[r2SCAN+rVV10] OsLiCl6 [C2/m, monoclinic], neutral Li-on-Os antisite defect, 32-site supercell: net spin magnetic moment per cell = 1 μ_B, max. atomic spin moment ms = 1.730 μ_B
[PET-OMat-S (machine-learned potential)] In2MgSe2Te2 [C2, monoclinic]: ΔEf = -0.62 eV atom⁻¹